wurtzite-structure ZnO with 8.33% of its cation sites occupied by Cd, (0001) thin film, in-plane biaxial strain +2%, one Zn44Cd4O48 quasirandom supercell, homogeneous ferroelectric switching along the path through the planar h-BN-like configuration
functional: HSE06 on r²SCAN+rVV10 geometries
remark: not checked against measurements
transition-state energy for polarization switching, relative to the initial polar state: 185.6 meV per formula unit

GaN (P63mc), F on N's site at the threading screw (c-type) dislocation, Burgers vector [0001], line along [0001], lowest core structure found, one defect per 10.4 Å of line
functional: DFT (r2SCAN)
remark: this method missed its lab check in Si
binding energy to the dislocation in charge state +2 (positive = attractive): 2.31 eV
binding energy to the dislocation in charge state +1 (positive = attractive): 3.58 eV
binding energy to the dislocation in charge state 0 (positive = attractive): 4.38 eV

c-In2O3, rhenium-for-indium substitution, In site with 6 O ligands, mean bond length 2.18 Å, net spin moment 2 μB when the charge is +2 and 3 μB when it is +1, metastable geometry at charge +2
functional: DD-r²SCAN
remark: from an extrapolated curve; such barriers missed their lab check, and real ones can be far lower
classical barrier for electron capture at charge state +2 (configuration-coordinate diagram): 0.04 eV

pristine (-111) facet of m-HfO2, reacted HI (split into I (on Hf) and H (on O)), θ = 0.76 nm⁻²
functional: r²SCAN on r²SCAN+rVV10 geometries
remark: other products may be lower
ΔVL on adsorption with respect to the adsorbate-free substrate: 0.27 eV

protolytic elimination of HCl from NbCl5 + CH3CH2OH to form Nb(CH3CH2O)Cl4 in the gas phase
functional: ωB97X-D3(BJ)
newly formed Nb–O bond distance in product 1: 1.83 angstrom
Mayer bond order of the new Nb-O bond in the first product: 1.16
Nb Hirshfeld charge (first product): 0.78 e
length of the newly formed H–Cl bond in the second product: 1.28 angstrom
BO_Mayer(H–Cl) of the new bond in product 2: 0.99

CuAl2 (I4/mcm), Ar randomly substituted for Al, c = 6.2/100 per lattice site, or 9% relative to Al sites only, static ions, directional average
functional: PBEsol + Kubo-Greenwood
remark: the lattice partly rebuilt itself on relaxing; a cell changed shape, which a film might not allow; not fully relaxed
ρ0: 60.7 μΩ-cm
residual resistivity per unit defect concentration: 9.8 μΩ cm per % of sites

clean RuAl(110) surface with an adsorbed Zn_5 cluster, lowest-energy flat-lying configuration
functional: DFT-PBEsol
shortest Zn-Zn distance in the cluster: 2.58 angstrom
nearest-neighbor distance to a surface Ru atom: 2.44 angstrom
qB(cluster): 0.27 e
cluster-projected net spin moment, Hirshfeld scheme: 0.0 μB
adhesion energy from a single-point free-cluster reference at the supported geometry (positive if bound): 9.51 eV

aqueous Ge–N bond cleavage by H2O2 (O–O bond intact) in the GeF3-NHGe(OH)3 cluster model of an oxidized germanium nitride surface, associative pathway, 3 additional explicit waters, etchant concentration 1 mol/L
functional: LC-ωPBE-D3(BJ)/SMD//B3LYP-D4
remark: this method missed its lab check; rough, as its top isn't a saddle
Gibbs free energy of activation ΔG‡ at 25 °C for the greatest climb from the reactants or any previously reached minimum (whether or not on the path): 55.0 kJ mol⁻¹
log10 k (Eyring, per bond, k in s⁻¹, 25 °C, 1 M etchant): 3.2